RuNi2Al3 (P-3m1) was studied in PBEsol, where its lowest zone-center optical phonon frequency (negative if imaginary) equals 156.2 cm^-1.
Within MACE-MPA-0 (machine-learned potential), magnetite (Fe3O4) (Fd-3m) (-1% uniaxial strain along [110]) is found to have an energy difference ΔE with respect to the unstrained lattice of -5.431 meV/atom and a uniaxial tensile stress (negative in compression) of -0.242 GPa.
rhombohedral Na<sub>2</sub>BaBe<sub>2</sub>F<sub>8</sub> (R-3m) was studied in HSE06, where its electron band mass equals 0.56 mₑ.
Within PET-OMat-S (machine-learned potential), orthorhombic Mg<sub>2</sub>ZnAs<sub>2</sub> (Ibam) is found to have a lowest zone-center optical phonon frequency (negative if imaginary) of 71.07 cm^-1.